Calculated properties

Q: What does r2SCAN+rVV10//rev-vdW-DF2 give for the decomposition of surface-bound CCH2CHC to surface-bound CCHCHC and hydrogen adatom on Ir(111) (remark: not checked against measurements)?
A: The ΔE_r (each adsorbed species calculated separately) is -0.23 eV.

Q: What does RPBE ΔSCF on r2SCAN+rVV10 geometries give for a C atom (in C2H5; bonded to 3 H and C) of reacted AlEt3 (split into C4H10Al (on Ni) and C2H5 (on Si)) on bare NiSi(010), in the setting Pnma, whose b is the shortest axis (coverage 0.89 per nm²) (remark: its lab check passed, but had no case like this; the thin slab distorts; the surface is metastable, as it has a lower form; other products may be lower)?
A: The C 1s binding energy (referenced to the Fermi level, calibrated to one measured line) is 284.42 eV.

Q: What does r2SCAN+rVV10 give for the reaction Mg-O + H2O → Mg-OH + H-O of one molecule with one Mg-O bond in CaMgSi2O6 with an amorphous structure (at one 1.91 Å bond picked as typical, with the attacked Mg bonded to 4 O, and the leaving O to 1 Si, 1 Mg and 1 Ca at angles of 98° and 142° to the bond) (remark: barely checked against measurements; a learned potential made the glass; other bonds change too; probably about 0.2 eV too low, to judge by coupled cluster on molecules; the search is unsure in glasses with a metal; includes the molecule's move from another atom, where it may react more easily; the attacked bond doesn't fully break)?
A: The activation energy relative to the molecule's lowest-energy state next to the bond is 1.11 eV.

Task: estimate the LC-ωPBE-D3(BJ)/SMD//B3LYP-D4 result for the process HF + SiHF2(OH) → SiF3(OH) + H2 in the aqueous phase (undissociated molecules at 1 mol/L in pure water, no explicit solvent) (remark: checked against only a few measurements; the continuum hydrates HF too weakly).
Answer: Gibbs free energy change for the reaction at 25 °C -100.0 kJ/mol

Q: What does CCSD(T)//ωB97X-D3(BJ) give for OH⁻ formation from gaseous HfCl2(OH)2 by electron-induced ion-pair dissociation, leaving HfCl2(OH)⁺ (remark: not checked against measurements)?
A: The thermodynamic threshold (T = 0 K) is 11.35 eV.

Q: What does HSE06 + Boltzmann transport with a constant mean free path give for Li2RhAl (F-43m) (r2SCAN structure) (remark: the same calculation in r2SCAN missed its lab check; the mean Hall coefficient's sign depends on the scattering that is assumed)?
A: The 295 K ordinary Hall coeff. (low field, − for electrons, + for holes) is -0.194 ×10⁻¹⁰ m³/C.

Q: What does ωB97M-V//ωB97X-D3(BJ) give for the gas-phase dissociative electron attachment e⁻ + PbMe2 → PbMe⁻ + CH3 (remark: not checked against measurements)?
A: The thermodynamic threshold (T = 0 K) is 1.31 eV.

Q: What does DD-r2SCAN give for a N_i-H_i pair in monoclinic hafnium oxide (P21/c) (net spin 0 μB at charge +2 and 1 μB at charge +1, in a metastable form at charge +2) (remark: one charge is never the lowest (negative U))?
A: The configuration-coordinate difference ΔQ between the q = +2 and q = +1 equilibrium geometries is 5.33 amu^½ Å and the ΔR_max between charge states +2 and +1 is 0.63 Å.

Q: What does r2SCAN on HSE06 geometries give for the point defect Nb_i in Si (silicon) (charge 0, spin 1/2, about C3v symmetry) (remark: sensitive to the k-mesh)?
A: The spin population summed over all Nb atoms is 0.37 electrons and the spin population summed over all Si atoms is 0.63 electrons.

Task: estimate the LAK on r2SCAN geometries result for an H atom (neighbours In at 1.85 Å (which has 4 O), In at 2.12 Å (5 O); nearest O at 2.67 and 2.72 Å) at an O vacancy holding one H (charge +1; as H on metal; the missing O was bonded to 3 In and 1 Ga; nearest metals In at 1.9 Å, In at 2.2 Å, In at 2.6 Å, Ga at 2.7 Å and In at 3.8 Å) in amorphous InGaZnO_x (In/Ga/Zn molar ratio 3/2/1) (remark: such values missed their lab check, which had only other elements; a learned potential made the glass).
Answer: ²H quadrupolar coupling constant (C_Q) 0.036 MHz and η_Q 0.58

Task: estimate the HISS result for a regular Si-O bond near the interface of SiO2 on Si(001) (0.7 Å into the amorphous SiO2 from interface 1, total charge 0, reaction: among the atoms of Si-O + H2O, a step that breaks O-H and forms Si-O and O-H) (remark: one path at one site in one model; a more direct path may be much lower; not checked against measurements).
Answer: reverse activation energy 0.38 eV

Q: What does r2SCAN meta-GGA give for an O atom (bonded to 2 In and 2 Zn; 3.36 Å from the defect) at an O vacancy holding one H (charge -1; as H on metal; the missing O was bonded to 1 In and 2 Zn; nearest metals In at 1.7 Å, Zn at 1.8 Å, Zn at 1.9 Å, Zn at 2.5 Å and Zn at 3.2 Å) in a-InGaZnO4 at a low density of 5.24 g/cm³ (remark: such values missed their lab check; a learned potential made the glass; metals trap two of the electrons, and in HSE06 such forms are almost never as stable as charge +1)?
A: The ¹⁷O quadrupole coupling constant (C_Q) is 1.90 MHz and the η_Q is 0.76.

Task: estimate the RPBE + transition-state theory with a kT/h prefactor result for near-interface O vacancy in Si4O5N2/Si(001) (1.9 Å into the amorphous Si4O5N2 from interface 1, total charge 0, reaction: Si-Si + H2 → Si-H + H-Si) (remark: one path at one site in one model; not checked against measurements).
Answer: log10 k_f (k_f in s⁻¹, ZPE-corrected) at 125 °C -8.5, log10 k_f (k_f in s⁻¹, ZPE-corrected) at 400 °C 0.5, log10 of the ZPE-corrected reverse rate constant in s⁻¹ at 125 °C -11.7 and log10 of the ZPE-corrected reverse rate constant in s⁻¹ at 400 °C -1.4

Task: estimate the r2SCAN+rVV10 result for a Sb atom (in C6H19N3Sb; bonded to 3 N, and to O of the surface) of reacted Sb(NMe2)3 (turned into C6H19N3Sb (with H from the slab, on O)) on α-cristobalite SiO2 (101) with silanol number α_OH = 4.9 nm⁻² (single silanols) (coverage 0.61 per nm²) (remark: other products may be lower).
Answer: min. Sb-N bond distance 2.09 Å, length of the longest antimony–nitrogen bond 2.33 Å, antimony–oxygen bond distance to the surface 2.16 Å and height above the topmost non-hydrogen atom of the adsorbate-free surface 2.0 Å

Task: estimate the rev-vdW-DF2 result for PF2(ads) → PF(ads) + F(ads) on NiAl(110) with mixed Al/Ni termination.
Answer: P-F bond length in the transition state (breaking bond) 1.72 Å, magnitude of the TS imaginary frequency with the slab atoms held fixed 60 1/cm, Q_ads^TS (Bader, net) -0.71 e and ZPE difference between transition state and initial state -0.01 eV

Task: estimate the r2SCAN meta-GGA result for DB_Si (Ge2Si back-bond configuration) near the Si0.75Ge0.25(001)/SiO2/HfO2 interface (Si0.75Ge0.25 at the in-plane lattice constant of Si) (0.6 Å into the Si0.75Ge0.25 from interface 4, the lower (001) face of Si0.75Ge0.25 against SiO2, total charge 0, reaction: Si• + H2 → Si-H + H) (remark: one path at one site in one model; the released atom ends up bonded, not free; an end point may not be fully relaxed; the same calculation in HSE06 missed its lab check).
Answer: activation energy of the forward reaction 0.99 eV